{"formula": "Pmn21 Cu3AsS4(010) on P21/m V2O5(001)", "xc": "r2SCAN+rVV10", "work of separation [J/m²]": 0.66, "minimum interfacial distance [Å]": 1.95, "interfacial dipole [eV]": -2.26}